DFT results

| Compound | Space group | Case | Method | Remark | Result |
|---|---|---|---|---|---|
| WTiMo2Te8 | Pmm2 | at 0.5 GPa | r2SCAN+rVV10 | - | lattice constant a 3.567 Å; lattice constant b 13.89 Å; lattice constant c 6.212 Å; density 7.795 g/cm³; mean distance to the nearest neighbour 2.725 Å; shortest distance from W to its first shell of neighbours 2.725 Å |
| CuGePS | R3m, No. 160 | - | PBEsol | without LO-TO splitting | top optical phonon 399 cm⁻¹ |
| Mg₃Sc₃Zn₂Al | P6̄2m, No. 189 | - | SCAN | - | energy of formation -0.26 eV per atom |
| V2ZnN | P63/mmc | - | MACE-MPA-0 (machine-learned potential) | - | lowest optical phonon at the zone centre (negative if imaginary) 84.34 cm⁻¹ |
| SiSn | P63mc | -1.5% biaxial strain in the (0001) plane, other dimensions held | HSE06 | without LO-TO splitting | top optical phonon 369 cm⁻¹ |
| MnCo₃Ga₄ | P4/mmm, No. 123 | +1% uniaxial deformation along [001] | r2SCAN | - | density of states within about 0.2 eV of the Fermi level 0.480 states/eV per atom; spin polarisation near the Fermi level 8.61 %; largest spin moment on one atom 3.268 μB; energy relative to the unstrained cell 7.592 meV/atom; uniaxial stress, positive in tension -2.311 GPa |
| Hf2TiZr6Ag3 | Cmmm | +3% biaxial strain in the (001) plane | r2SCAN | - | density of states within about 0.4 eV of the Fermi level 0.871 states/eV per atom; energy relative to the unstrained cell 11.24 meV/atom; mean in-plane stress, positive in tension 2.640 GPa |
| rocksaline MgMoN₂ | - | - | HSE06 | - | theoretical band gap 1.35 eV |